Relaxed structures from a DFT study of these cases:
- an O vacancy with Mg in place of Hf beside it near the interface of monoclinic HfO2(001) on amorphous SiO2
- an O vacancy near the interface of monoclinic HfO2(001) on amorphous SiO2

They can include metastable forms and reference structures, such as a clean host or a free molecule. Learned potentials proposed many of the starting structures, and made any amorphous part.

A periodic cell (Hf49MgO177Si39, charge +3, net moment 1 μB), relaxed in r2SCAN:
266
Lattice="11.4649 0 0 0.1224 11.5557 0 0 0 26.6217" pbc="T T T"
O 0.545 4.09 0.035
O 3.457 11.331 0.048
O 10.529 1.824 0.114
O 1.237 6.737 0.117
O 2.926 8.649 0.113
O 7.971 8.804 0.115
O 6.234 4.175 0.294
O 2.796 2.291 0.511
O 9.668 5.289 0.491
O 0.611 9.313 0.461
O 7.395 0.323 0.666
O 5.386 7.027 0.728
Hf 5.503 11.389 0.828
Hf 10.018 8.975 0.991
Hf 3.51 6.816 1.138
Hf 0.825 2.222 1.206
Hf 7.836 4.444 1.246
Hf 9.25 0.753 1.447
Hf 4.8 3.208 1.379
Hf 0.137 5.53 1.591
Hf 2.403 10.102 1.559
Hf 6.839 7.916 1.652
O 1.217 0.3 1.768
O 8.337 2.604 1.781
O 3.684 4.887 1.752
O 5.932 9.684 1.9
O 10.719 7.331 1.995
O 5.546 1.415 2.335
O 7.779 6.131 2.438
O 10.2 10.642 2.424
O 0.952 3.75 2.536
O 3.328 8.363 2.589
O 10.832 1.708 2.72
O 1.768 6.265 2.747
O 8.657 8.621 2.707
O 3.973 10.976 2.659
O 6.358 3.969 2.817
O 3.619 2.832 3.215
O 10.354 5.075 3.184
O 8.178 0.504 3.255
O 1.298 9.72 3.269
O 5.913 7.537 3.47
Hf 7.208 2.258 3.702
Hf 2.679 4.588 3.702
Hf 9.543 6.951 3.719
Hf 0.381 11.537 3.682
Hf 4.912 9.326 3.756
Hf 4.024 1.039 4.041
Hf 8.72 10.261 4.118
Hf 10.918 3.32 4.169
Hf 6.376 5.648 4.178
Hf 1.816 7.91 4.167
O 2.005 0.737 4.398
O 8.917 2.996 4.498
O 4.376 5.363 4.461
O 6.715 9.982 4.468
O 11.28 7.515 4.573
O 5.919 1.293 5.022
O 1.372 3.609 5.084
O 8.286 5.912 5.091
O 10.607 10.528 5.065
O 3.707 8.229 5.157
O 11.213 1.448 5.307
O 4.427 10.712 5.318
O 6.669 3.76 5.381
O 2.118 6.059 5.387
O 9.015 8.376 5.364
O 3.652 2.029 5.879
O 10.556 4.385 5.926
O 1.418 8.969 5.916
O 8.33 11.306 5.905
O 6.02 6.571 6.038
Hf 1.652 1.71 6.292
Hf 6.337 10.948 6.309
Hf 8.54 4.038 6.353
Hf 3.991 6.337 6.379
Hf 10.906 8.611 6.367
Hf 9.963 0.399 6.726
Hf 5.372 2.725 6.721
Hf 0.833 5.04 6.792
Hf 7.758 7.346 6.79
Hf 3.175 9.631 6.762
O 4.42 4.505 7.116
O 6.794 9.128 7.105
O 2.232 11.438 7.069
O 9.059 2.237 7.155
O 11.42 6.856 7.251
O 6.272 1.028 7.664
O 1.704 3.329 7.69
O 8.632 5.64 7.742
O 10.952 10.264 7.67
O 4.082 7.929 7.76
O 0.151 1.27 7.891
O 4.844 10.497 7.936
O 7.078 3.598 7.991
O 2.508 5.895 8.031
O 9.43 8.169 8.03
O 8.884 0.065 8.509
O 4.304 2.394 8.507
O 2.081 9.259 8.507
O 11.193 4.686 8.6
O 6.735 7.044 8.654
Hf 7.974 1.843 8.916
Hf 1.153 11.086 8.897
Hf 3.373 4.183 8.969
Hf 5.747 8.819 8.969
Hf 10.329 6.517 9.056
Hf 4.747 0.579 9.313
Hf 0.187 2.832 9.354
Hf 7.147 5.215 9.376
Hf 9.478 9.825 9.414
Hf 2.601 7.533 9.451
O 2.787 0.151 9.742
O 5.16 4.921 9.781
O 7.479 9.5 9.755
O 9.647 2.406 9.955
O 0.629 7.035 9.977
O 11.418 9.961 10.235
O 6.659 0.836 10.281
O 2.025 3.18 10.274
O 9.032 5.378 10.342
O 0.523 0.991 10.403
O 4.518 7.727 10.363
O 7.354 3.344 10.566
O 2.921 5.576 10.633
O 5.213 10.222 10.568
O 9.789 7.887 10.763
O 4.362 1.681 11.014
O 2.23 8.82 11.132
O 9.117 10.904 11.113
O 11.245 3.851 11.251
Hf 2.297 1.204 11.535
Hf 9.218 3.78 11.523
O 6.822 6.147 11.459
Hf 4.819 5.947 11.568
Hf 7.225 10.482 11.619
Mg 10.881 11.508 11.582
Hf 0.231 8.21 11.696
Hf 6.158 2.212 11.765
Hf 1.547 4.599 11.976
Hf 3.915 9.499 11.967
O 5.134 3.953 12.398
Hf 8.451 7.067 12.433
O 7.59 8.789 12.455
O 3.166 11.216 12.467
O 1.577 6.797 12.566
O 2.577 2.952 12.78
O 11.272 9.955 12.771
O 0.663 0.614 12.906
O 7.575 0.62 12.878
O 4.102 7.618 12.965
O 9.4 4.982 13.094
O 5.595 10.672 13.136
O 7.689 2.966 13.196
O 10.558 7.12 13.215
O 3.381 5.257 13.297
O 4.812 1.77 13.457
Si 3.993 3.409 13.473
O 0.503 4.771 13.638
Si 2.831 6.784 13.597
Si 10.649 5.61 13.97
O 1.799 9.527 14.038
Si 0.793 10.941 14.003
Si 5.024 0.285 14.145
Si 7.707 1.641 14.121
O 8.012 6.87 14.367
O 10.789 10.725 14.83
O 6.383 0.866 15.062
O 4.012 3.493 15.05
O 2.458 7.245 15.096
O 1.46 0.148 15.29
O 4.18 11.367 15.287
Si 1.79 8.69 15.451
O 8.312 1.962 15.614
O 10.475 5.448 15.565
O 9.078 8.87 15.672
Si 8.142 7.535 15.82
O 0.255 8.557 15.926
Si 10.467 9.594 15.989
Si 2.826 11.175 16.161
O 6.693 7.919 16.398
Si 6.914 1.689 16.482
Si 4.517 3.702 16.55
O 2.632 9.59 16.496
O 5.981 2.97 16.692
O 4.618 5.285 16.776
O 8.768 6.607 17.011
Si 10.141 5.769 17.122
O 10.382 10.344 17.403
O 2.979 0.402 17.521
O 3.411 3.042 17.499
O 4.444 7.806 17.616
O 11.338 6.667 17.744
O 7.016 0.816 17.785
Si 5.962 8.375 17.753
O 6.195 9.97 17.832
Si 4.019 6.269 17.919
O 2.43 6.099 18.025
O 9.996 4.526 18.188
Si 2.923 1.773 18.364
O 1.4 1.964 18.824
Si 1.055 6.395 18.811
Si 6.963 11.052 18.752
Si 10.085 10.603 18.972
O 6.505 7.776 19.175
O 8.469 10.658 19.206
O 4.755 5.799 19.284
O 10.71 0.412 19.38
O 3.977 1.654 19.568
Si 10.632 4.358 19.705
O 0.596 5.133 19.716
O 1.284 7.697 19.719
Si 0.283 1.529 19.912
O 10.727 9.411 19.86
Si 5.98 6.52 20.05
O 5.966 11.337 19.983
O 10.847 2.834 20.169
O 7.215 5.52 20.286
Si 0.677 8.948 20.503
O 1.785 10.141 20.471
Si 4.778 0.796 20.666
O 9.678 4.991 20.853
O 1.09 1.006 21.239
O 5.741 1.798 21.479
Si 8.216 5.106 21.486
O 5.368 6.898 21.521
O 3.622 0.052 21.557
Si 2.149 11.271 21.587
O 5.103 4.26 22.027
O 7.658 3.684 22.095
O 0.445 8.551 22.065
Si 6.171 3.074 22.34
Si 4.978 5.769 22.605
O 8.207 6.278 22.641
O 1.694 10.651 23.043
O 3.509 5.923 23.233
Si 0.749 9.366 23.415
O 6.044 2.551 23.887
O 5.964 5.862 23.89
Si 7.354 6.647 23.976
O 10.824 9.787 24.116
O 1.692 4.556 24.323
O 7.021 8.197 24.295
O 10.116 0.68 24.354
O 11.156 2.979 24.413
O 1.434 8.412 24.541
O 8.286 10.39 24.507
O 3.543 1.506 24.573
Si 3.151 5.124 24.582
O 10.739 5.523 24.726
Si 9.796 10.761 24.843
Si 4.835 2.474 24.921
Si 0.297 4.332 25.04
O 4.16 3.955 25.059
Si 11.091 1.602 25.197
O 8.163 6.077 25.271
Si 7.282 9.416 25.328
O 1.14 1.085 25.644
Si 9.699 6.218 25.742
O 3.168 6.189 25.824
O 6.025 10.289 25.837
Si 2.773 1.12 25.942
O 10.196 7.708 26.021
Si 1.453 8.267 26.129
O 5.229 1.843 26.384
O 9.873 10.798 26.492

A periodic cell (Hf49MgO177Si39, charge +4), relaxed in r2SCAN:
266
Lattice="11.4649 0 0 0.1224 11.5557 0 0 0 26.6217" pbc="T T T"
O 0.55 4.075 0.046
O 10.514 1.809 0.104
O 2.873 8.624 0.121
O 7.948 8.811 0.132
O 3.48 11.313 0.091
O 1.131 6.741 0.164
O 6.138 4.114 0.266
O 2.794 2.269 0.518
O 9.648 5.257 0.55
O 0.568 9.306 0.468
O 7.447 0.26 0.622
Hf 5.643 11.376 0.719
O 5.394 6.937 0.821
Hf 9.987 8.98 1.004
Hf 3.469 6.763 1.085
Hf 0.791 2.209 1.219
Hf 7.754 4.463 1.229
Hf 9.162 0.759 1.41
Hf 4.692 3.154 1.402
Hf 0.109 5.541 1.589
Hf 2.398 10.088 1.565
Hf 6.81 7.944 1.68
O 1.198 0.296 1.794
O 8.286 2.646 1.774
O 3.601 4.846 1.768
O 5.849 9.69 1.887
O 10.647 7.334 2.023
O 5.465 1.401 2.355
O 10.126 10.649 2.412
O 0.898 3.748 2.545
O 7.74 6.124 2.456
O 3.282 8.339 2.59
O 10.8 1.71 2.734
O 8.596 8.626 2.738
O 6.287 3.981 2.803
O 1.717 6.26 2.768
O 3.862 10.931 2.779
O 3.523 2.802 3.233
O 10.325 5.086 3.231
O 8.137 0.525 3.279
O 1.216 9.694 3.253
O 5.887 7.55 3.502
Hf 7.123 2.251 3.689
Hf 2.602 4.576 3.707
Hf 9.489 6.937 3.732
Hf 0.318 11.521 3.673
Hf 4.832 9.316 3.769
Hf 3.952 1.011 4.049
Hf 1.752 7.907 4.147
Hf 8.654 10.271 4.116
Hf 10.846 3.313 4.159
Hf 6.313 5.643 4.171
O 1.926 0.696 4.455
O 8.836 2.999 4.496
O 4.311 5.363 4.46
O 6.644 10.003 4.465
O 11.22 7.507 4.602
O 5.848 1.277 5.04
O 1.29 3.591 5.099
O 8.209 5.896 5.116
O 10.534 10.519 5.078
O 3.626 8.216 5.164
O 11.135 1.435 5.341
O 6.58 3.74 5.38
O 2.041 6.038 5.392
O 8.946 8.357 5.4
O 4.361 10.687 5.374
O 3.572 2.014 5.893
O 1.343 8.985 5.917
O 8.259 11.278 5.94
O 10.469 4.359 5.951
O 5.946 6.544 6.056
Hf 1.576 1.69 6.305
Hf 8.458 4.016 6.344
Hf 6.267 10.926 6.315
Hf 3.918 6.316 6.355
Hf 10.838 8.587 6.379
Hf 9.887 0.393 6.731
Hf 5.295 2.695 6.712
Hf 0.739 5.025 6.776
Hf 7.685 7.318 6.797
Hf 3.087 9.626 6.767
O 4.32 4.47 7.115
O 6.678 9.082 7.097
O 8.97 2.216 7.161
O 2.187 11.448 7.173
O 11.327 6.834 7.28
O 6.184 1.003 7.682
O 1.611 3.32 7.701
O 10.877 10.251 7.708
O 8.555 5.616 7.772
O 3.977 7.914 7.754
O 0.071 1.238 7.942
O 6.989 3.58 7.997
O 2.414 5.875 8.009
O 4.761 10.472 7.985
O 9.347 8.163 8.078
O 8.806 0.057 8.543
O 4.194 2.334 8.514
O 1.948 9.223 8.509
O 11.115 4.667 8.623
O 6.648 7.008 8.687
Hf 7.867 1.843 8.926
Hf 3.28 4.137 8.929
Hf 5.647 8.766 8.941
Hf 1.058 11.071 8.951
Hf 10.191 6.459 9.092
Hf 4.687 0.545 9.326
Hf 0.056 2.815 9.359
Hf 7.107 5.162 9.414
Hf 2.428 7.465 9.377
Hf 9.419 9.835 9.399
O 7.409 9.499 9.687
O 5.065 4.89 9.762
O 2.719 0.003 9.898
O 9.557 2.371 9.947
O 0.48 7.024 10.019
O 11.31 9.901 10.249
O 6.568 0.828 10.284
O 1.943 3.079 10.277
O 4.316 7.735 10.346
O 8.946 5.324 10.402
O 0.411 0.959 10.487
O 7.266 3.292 10.586
O 2.779 5.535 10.571
O 5.149 10.142 10.61
O 9.624 7.91 10.83
O 4.239 1.673 11.023
O 2.046 8.863 11.086
O 9.034 10.935 11.205
O 11.159 3.793 11.258
Hf 2.245 1.274 11.47
Hf 4.708 5.879 11.509
O 6.691 6.145 11.466
Hf 7.159 10.425 11.491
Hf 9.122 3.544 11.66
Hf 11.522 8.243 11.717
Hf 3.73 9.309 11.823
Hf 6.008 2.198 11.853
Hf 1.418 4.597 11.925
Mg 10.513 0.299 11.968
O 5.005 3.971 12.378
Hf 8.32 7.047 12.41
O 7.327 8.751 12.45
O 1.467 6.85 12.554
O 3.602 11.214 12.676
O 6.032 0.158 12.787
O 2.445 2.998 12.78
O 11.315 10.058 12.77
O 0.967 0.495 12.9
O 4.016 7.612 12.926
O 9.658 1.761 13.141
O 7.518 2.826 13.096
O 9.254 4.962 13.101
O 3.255 5.275 13.187
O 10.442 7.113 13.212
Si 3.845 3.513 13.501
Si 4.643 0.325 13.633
O 4.605 1.949 13.602
O 0.405 4.823 13.596
Si 2.733 6.776 13.56
Si 10.515 5.595 13.954
O 1.895 9.398 13.973
Si 0.969 10.838 13.994
Si 8.426 1.992 14.195
O 8.034 6.933 14.403
O 7.408 0.848 14.887
O 11.05 10.764 14.934
O 3.875 3.814 15.055
O 2.489 7.152 15.101
O 4.601 11.274 15.104
O 1.821 0.042 15.181
O 10.391 5.374 15.54
Si 1.99 8.653 15.462
O 9.351 8.831 15.632
O 8.524 2.701 15.706
Si 8.298 7.594 15.848
Si 3.247 11.101 16.025
O 0.516 8.663 16.092
Si 10.67 9.623 16.063
Si 7.231 1.776 16.273
O 3.029 9.517 16.334
O 5.91 2.713 16.365
O 6.901 8.097 16.447
Si 4.574 3.629 16.487
O 4.88 5.141 16.952
Si 10.207 5.721 17.117
O 8.893 6.667 17.054
O 3.337 0.348 17.381
O 3.439 2.979 17.422
O 10.465 10.375 17.448
O 7.261 0.878 17.61
O 11.527 6.534 17.587
O 4.628 7.724 17.571
Si 6.075 8.436 17.786
O 6.195 10.051 17.825
O 2.608 6.052 18.048
Si 4.206 6.202 17.973
O 10.042 4.539 18.233
Si 3.022 1.674 18.26
O 1.461 1.675 18.646
Si 7.062 11.18 18.617
Si 1.183 6.358 18.742
Si 10.117 10.598 19.017
O 6.608 7.868 19.221
O 8.501 10.657 19.16
O 4.89 5.864 19.395
O 10.723 0.394 19.474
O 3.961 1.664 19.557
O 1.322 7.716 19.586
Si 10.739 4.35 19.721
O 0.679 5.164 19.705
Si 0.404 1.462 19.861
O 10.748 9.378 19.874
O 6.081 11.508 19.854
O 11.067 2.828 20.095
Si 6.127 6.607 20.122
O 7.38 5.622 20.33
O 1.826 10.112 20.416
Si 0.727 8.911 20.463
Si 4.82 0.816 20.616
O 9.787 4.895 20.914
O 1.234 0.986 21.187
O 5.723 1.815 21.487
Si 8.317 5.069 21.528
Si 2.239 11.215 21.544
O 3.844 11.517 21.482
O 5.509 6.959 21.594
O 5.172 4.3 21.98
O 0.538 8.481 22.021
O 7.697 3.645 22.063
Si 6.194 3.087 22.327
Si 5.026 5.789 22.605
O 8.306 6.173 22.747
O 1.761 10.589 22.993
O 3.543 5.937 23.184
Si 0.787 9.322 23.375
O 6.049 2.565 23.874
O 5.984 5.815 23.916
Si 7.386 6.569 24.027
O 10.832 9.781 23.998
O 10.14 0.67 24.336
O 1.676 4.705 24.33
O 7.109 8.136 24.293
O 11.254 2.956 24.41
O 8.306 10.366 24.497
O 3.565 1.44 24.597
Si 3.178 5.188 24.57
O 1.394 8.386 24.556
O 10.675 5.465 24.761
Si 9.831 10.735 24.795
Si 4.824 2.47 24.89
O 4.097 3.911 24.974
Si 0.317 4.339 25.053
Si 11.109 1.584 25.197
Si 7.297 9.385 25.303
O 8.108 5.993 25.379
O 1.144 1.04 25.671
O 5.985 10.204 25.744
O 3.318 6.185 25.81
Si 9.664 6.168 25.793
Si 2.774 1.077 25.967
O 10.119 7.684 26.024
Si 1.396 8.226 26.148
O 5.248 1.848 26.364
O 9.938 10.745 26.44

A periodic cell (Hf49MgO177Si39, charge +4), relaxed in r2SCAN:
266
Lattice="11.4649 0 0 0.1224 11.5557 0 0 0 26.6217" pbc="T T T"
O 10.528 1.82 0.104
O 0.542 4.088 0.05
O 2.897 8.64 0.123
O 7.963 8.817 0.108
O 3.493 11.333 0.08
O 1.16 6.753 0.169
O 6.198 4.136 0.269
O 2.823 2.292 0.525
O 9.654 5.294 0.509
O 0.594 9.327 0.48
O 7.46 0.27 0.645
Hf 5.649 11.396 0.747
O 5.424 6.957 0.811
Hf 10.013 8.998 0.994
Hf 3.502 6.784 1.08
Hf 0.815 2.229 1.211
Hf 7.807 4.476 1.238
Hf 9.19 0.77 1.411
Hf 4.745 3.181 1.398
Hf 0.141 5.559 1.581
Hf 2.435 10.11 1.559
Hf 6.85 7.952 1.668
O 1.226 0.311 1.775
O 8.329 2.658 1.781
O 3.648 4.869 1.763
O 5.903 9.698 1.89
O 10.68 7.349 2.006
O 5.516 1.429 2.36
O 10.172 10.667 2.412
O 0.949 3.768 2.542
O 7.784 6.145 2.456
O 3.332 8.361 2.589
O 10.839 1.735 2.725
O 8.638 8.647 2.718
O 3.931 10.965 2.739
O 6.334 4.002 2.807
O 1.759 6.28 2.762
O 3.594 2.837 3.24
O 10.357 5.1 3.211
O 8.183 0.545 3.282
O 1.282 9.725 3.266
O 5.935 7.569 3.497
Hf 7.183 2.279 3.692
Hf 2.661 4.603 3.7
Hf 9.537 6.962 3.718
Hf 0.372 11.551 3.659
Hf 4.89 9.339 3.756
Hf 4.015 1.036 4.04
Hf 1.814 7.924 4.144
Hf 8.712 10.289 4.105
Hf 10.906 3.337 4.151
Hf 6.366 5.665 4.171
O 1.986 0.753 4.412
O 8.899 3.024 4.495
O 4.366 5.39 4.46
O 6.704 10.016 4.463
O 11.276 7.532 4.577
O 5.912 1.304 5.039
O 1.356 3.616 5.095
O 8.271 5.921 5.108
O 10.598 10.537 5.062
O 3.696 8.236 5.165
O 11.194 1.458 5.315
O 4.421 10.715 5.347
O 6.649 3.772 5.379
O 2.105 6.064 5.396
O 9.004 8.385 5.372
O 3.642 2.028 5.903
O 10.545 4.39 5.943
O 1.414 8.979 5.924
O 8.326 11.31 5.923
O 6.01 6.58 6.051
Hf 1.639 1.723 6.279
Hf 8.532 4.052 6.338
Hf 10.902 8.621 6.349
Hf 6.332 10.959 6.301
Hf 3.982 6.348 6.366
Hf 9.959 0.412 6.708
Hf 5.365 2.733 6.71
Hf 0.822 5.047 6.777
Hf 7.755 7.352 6.78
Hf 3.168 9.64 6.753
O 4.4 4.51 7.112
O 6.783 9.133 7.108
O 2.213 11.441 7.071
O 9.047 2.245 7.156
O 11.409 6.863 7.256
O 6.268 1.037 7.676
O 1.696 3.344 7.699
O 10.945 10.278 7.668
O 8.629 5.651 7.757
O 4.072 7.94 7.769
O 0.143 1.284 7.904
O 4.838 10.506 7.947
O 7.069 3.612 7.99
O 2.5 5.912 8.037
O 9.423 8.181 8.038
O 8.881 0.077 8.523
O 4.314 2.408 8.528
O 2.077 9.27 8.528
O 11.187 4.694 8.618
O 6.727 7.053 8.666
Hf 7.968 1.859 8.902
Hf 1.148 11.1 8.879
Hf 3.365 4.189 8.95
Hf 10.327 6.526 9.047
Hf 5.737 8.822 8.955
Hf 4.757 0.581 9.296
Hf 0.179 2.844 9.346
Hf 7.146 5.222 9.366
Hf 2.589 7.529 9.432
Hf 9.472 9.833 9.384
O 2.786 0.179 9.719
O 7.475 9.515 9.749
O 5.152 4.936 9.776
O 9.642 2.42 9.958
O 0.622 7.054 9.985
O 11.406 9.956 10.215
O 6.664 0.836 10.293
O 2.023 3.173 10.276
O 0.521 0.988 10.423
O 9.024 5.4 10.368
O 4.495 7.747 10.383
O 7.348 3.353 10.568
O 2.91 5.575 10.635
O 5.213 10.223 10.568
O 9.775 7.903 10.778
O 4.363 1.664 11.025
O 9.121 10.894 11.127
O 2.22 8.823 11.166
O 11.246 3.848 11.267
Hf 2.32 1.221 11.498
Hf 9.215 3.783 11.521
O 6.812 6.146 11.46
Hf 4.817 5.935 11.562
Hf 7.212 10.496 11.602
Mg 10.886 11.49 11.579
Hf 0.222 8.236 11.702
Hf 6.166 2.218 11.768
Hf 1.556 4.594 11.956
Hf 3.944 9.453 11.961
O 5.132 3.949 12.404
Hf 8.456 7.06 12.381
O 7.543 8.774 12.418
O 3.168 11.193 12.44
O 1.585 6.809 12.581
O 2.576 2.946 12.774
O 11.321 9.972 12.768
O 0.717 0.58 12.922
O 7.554 0.609 12.892
O 4.117 7.596 12.979
O 9.398 5.003 13.098
O 5.571 10.671 13.128
O 7.715 2.952 13.189
O 10.558 7.138 13.215
O 3.374 5.241 13.303
O 4.82 1.77 13.458
Si 3.985 3.411 13.481
O 0.514 4.807 13.628
Si 2.844 6.77 13.616
Si 10.648 5.631 13.971
Si 0.778 10.868 13.999
Si 7.703 1.635 14.132
O 1.822 9.497 14.058
Si 5.029 0.291 14.152
O 8.016 6.906 14.336
O 10.812 10.711 14.896
O 6.378 0.85 15.076
O 3.985 3.464 15.059
O 2.485 7.226 15.119
O 1.435 0.13 15.288
O 4.147 11.362 15.255
Si 1.811 8.665 15.475
O 8.301 1.963 15.622
O 10.488 5.449 15.56
O 9.097 8.854 15.7
Si 8.14 7.529 15.815
O 0.271 8.523 15.93
Si 10.488 9.564 16.035
Si 2.821 11.177 16.167
O 6.691 7.922 16.375
Si 6.907 1.687 16.5
O 2.62 9.597 16.518
Si 4.503 3.702 16.554
O 5.967 2.965 16.689
O 4.606 5.289 16.744
O 8.749 6.565 16.982
Si 10.137 5.748 17.122
O 2.988 0.426 17.502
O 3.405 3.06 17.524
O 10.413 10.282 17.46
O 4.446 7.81 17.594
O 11.318 6.663 17.744
Si 5.965 8.374 17.74
O 7.016 0.815 17.8
O 6.205 9.968 17.815
Si 4.02 6.271 17.901
O 2.428 6.112 18
O 10.003 4.5 18.174
Si 2.925 1.779 18.379
O 1.398 1.941 18.833
Si 1.054 6.389 18.798
Si 6.96 11.041 18.759
Si 10.083 10.582 19.021
O 6.519 7.762 19.146
O 8.465 10.646 19.213
O 4.77 5.791 19.251
O 10.71 0.398 19.394
O 3.98 1.638 19.573
Si 10.645 4.343 19.696
O 0.611 5.114 19.688
O 1.277 7.698 19.693
Si 0.287 1.513 19.931
O 10.717 9.4 19.923
Si 5.997 6.505 20.027
O 5.951 11.309 19.981
O 10.854 2.822 20.171
O 7.235 5.509 20.262
Si 0.688 8.927 20.522
O 1.784 10.13 20.476
Si 4.778 0.778 20.675
O 9.695 4.991 20.831
O 1.09 0.988 21.254
O 5.755 1.777 21.47
Si 8.231 5.086 21.466
O 5.385 6.888 21.491
O 3.621 0.041 21.566
Si 2.151 11.251 21.603
O 5.14 4.251 21.997
O 7.684 3.655 22.06
O 0.491 8.496 22.074
Si 6.194 3.058 22.321
Si 4.988 5.76 22.576
O 8.227 6.242 22.633
O 1.695 10.621 23.052
O 3.518 5.905 23.185
Si 0.75 9.333 23.422
O 6.071 2.537 23.869
O 5.969 5.864 23.867
Si 7.372 6.621 23.961
O 10.794 9.764 24.049
O 10.16 0.677 24.333
O 7.093 8.184 24.261
O 11.221 2.982 24.412
O 1.717 4.635 24.367
O 8.286 10.418 24.506
O 3.584 1.466 24.599
Si 3.202 5.172 24.589
O 1.397 8.396 24.575
O 10.731 5.513 24.742
Si 9.813 10.761 24.81
Si 4.858 2.472 24.899
O 4.161 3.928 25.002
Si 0.325 4.348 25.054
Si 11.117 1.604 25.195
O 8.15 6.04 25.274
Si 7.29 9.411 25.297
O 1.163 1.089 25.668
O 3.337 6.195 25.809
Si 9.686 6.205 25.75
O 5.984 10.226 25.764
Si 2.794 1.106 25.968
O 10.148 7.713 26.014
Si 1.415 8.242 26.164
O 5.277 1.856 26.374
O 9.931 10.775 26.453
